Simulation summary

We ran r2SCAN on Ag₃PbZn₄In(AsO₄)₆ [C2, No. 5] and found that its incompressibility is 108 GPa.
When Zr₂WOs₃ (21-31) [R-3m, No. 166] is calculated with r2SCAN, the surface energy γ is 2.8 J m-2.
When the (001) surface of Rh2ZnTe [P4/nmm] is calculated with r2SCAN, the WF is 4.5 eV.
When pyrite-type MgSe₂ is calculated with HSE06, the calculated Eg^dir is 2.86 eV.